Simulation summary

[r2SCAN+rVV10] polar o-HfO2 with 6.25% of the cations replaced by Y and 1.56% of the O sites left vacant as compensation, (001) film, +1% biaxial strain, one Hf30Y2O63 SQS: mean bond length of Y = 2.263 Å